Formula; System; Theory; Remark; Result
bare RuAl (110) substrate; "C atom (in CF; bonded to F, and to Ru of the surface) of reacted CF3 (split into CF (on Ru) and 2 × F (on Al and Ru)), surface coverage 1.00 nm⁻²"; r²SCAN+rVV10; other products may be lower; "C–F bond length 1.27 Å; C(adsorbate)-Ru(surface) bond distance 1.73 Å; height above the topmost non-hydrogen atom of the adsorbate-free surface 1.9 Å"
gaseous hexafluorobutadiene (C4F6); "C atom (bonded to 2 F and C; one of 2 alike), free molecule"; r²SCAN+rVV10; -; "C–F bond length 1.31 Å; C-C bond distance 1.33 Å"
clean Mo(110); "C atom (in C4F4; bonded to F and 2 C, and to Mo of the surface) of reacted hexafluorobutadiene (split into C4F4 (on Mo) and 2 × F (on Mo)), surface coverage 0.89 nm⁻²"; r²SCAN+rVV10; other products may be lower; "C–F bond length 1.34 Å; lower end of the C–C bond-length range 1.41 Å; longest C–C bond length 1.43 Å; C(adsorbate)-Mo(surface) bond distance 2.36 Å; height above the topmost non-hydrogen atom of the adsorbate-free surface 2.3 Å"
hydrogen-passivated Si0.5Ge0.5(100)-2×1 surface (one H on each dimer atom); "C atom (in C4F6; bonded to 2 F and C, and to Ge of the surface) of reacted hexafluorobutadiene (inserted into a surface Ge-Si bond), surface coverage 0.82 nm⁻²"; r²SCAN+rVV10; "one random arrangement of the alloy; other products may be lower"; "C–F bond length 1.37 Å; C-C bond distance 1.51 Å; C(adsorbate)-Ge(surface) bond distance 2.04 Å; height above the topmost non-hydrogen atom of the adsorbate-free surface 2.0 Å"